compound, symmetry, theory, Sc–neighbour distance averaged over the 9 closest atoms [Å], La–neighbour distance averaged over the 9 closest atoms [Å]
monoclinic La3ScAs4Te4, Pm, HSE, 3.053, 3.236